Within r²SCAN, Ca3La3Sn4 (Amm2, no. 38) is found to have a density of states within about 0.4 eV of the Fermi level of 0.546 states/eV per atom.

Within LDA, Ti2V2N (P4/mmm, no. 123) is found to have a computed band gap of 0.00 eV.

Within GGA-PBEsol, ScGaAl2N4 (Pm, no. 6) is found to have an elastic Debye temperature of 659.0 K.

A neutral Ga vacancy (site 3 of 4) in InGa4N5 (Cm) (30-atom cell, from the pure elements) was studied in HSE (remark: doubtful: it includes the strain energy of another functional's geometry), where its formation energy equals 7.73 eV.

NbAl5 (C2/c, no. 15) was studied in GGA-PBEsol (remark: doubtful: the average over energy may be far from the value at the Fermi level itself, and can even change the other way), where its density of states within about 0.4 eV of the Fermi level equals 0.318 states/eV per atom.

Within GGA-PBEsol, the Nb_Ti defect in TiIrRhIn (I-4m2, no. 119) (substitution level 1/8) is found to have a substitution energy of 0.97 eV.

Ca4In2O (I41/amd, no. 141) was studied in GGA-PBEsol (remark: without LO-TO splitting), where its highest zone-center phonon frequency equals 379 cm-1.

Within r²SCAN, a LiMgBN2(100) slab (I-4m2, no. 119) (d_slab = 3.8 Å) is found to have an electron affinity of 1.94 eV.

Within r²SCAN, the (100) surface of Rb4GaI5 (I4) (5.6 Å film) is found to have a mean distance to the nearest neighbour of 3.386 Å, a distance between the film's outermost nuclei of 5.273 Å and a shortest distance between two atoms of 2.806 Å.

a V3W6Cr2(110) slab (C2/m, no. 12) (d_slab = 8.5 Å) was studied in GGA-PBEsol, where its computed band gap equals 0.00 eV.

Within HSE, Ag2HgGeTe2Se2 (P1, no. 1) is found to have a computed band gap of 0.39 eV.

a Ca5Pd2(001) slab (C2/c, no. 15) (d_slab = 3.8 Å) was studied in LDA, where its computed band gap equals 0.00 eV.

Within r²SCAN, the (010) surface of Ti3Pt2PdZn2Al (Amm2) (6.4 Å film) is found to have a work function of 4.43 eV.

Within r²SCAN, the Ti_Zr defect (next to 12 Al, 3 Y and 1 Zr) in YZr3Al8 (P3m1, no. 156) (11.1% Ti doping) is found to have a density of states within about 0.4 eV of the Fermi level of 0.400 states/eV per atom.

Within optPBE-vdW, a neutral Ba vacancy in BaSrMg2Si2 (P4mm) (24-atom cell, from the pure elements) (remark: doubtful: it includes the strain energy of another functional's geometry) is found to have a formation energy of 2.54 eV.

Within r²SCAN, K substituting for Rb in Rb2LiCrBr6 (P-3m1) (1 in 6) is found to have a net spin moment of the cell of 9 μB and a largest spin moment on one atom of 2.957 μB.